With r2SCAN, we obtain for K2WO4 (space group C2/m) an electronic permittivity of 2.53, a lowest optical vibration of 36 cm⁻¹, a highest vibration at Γ, with the longitudinal shift of 942 cm⁻¹ and a frequency of K in step with its own copies of 131 cm⁻¹.
With r2SCAN, we obtain for F6Na2Pd (space group P321) a static dielectric constant of 4.9.
With rev-vdW-DF2, we obtain for BiTe8Y (space group P4mm) a formation energy of -0.37 eV/atom.
With HSE06, we obtain for BaGeHgS4 (space group Ama2) a calculated least direct gap of 2.99 eV.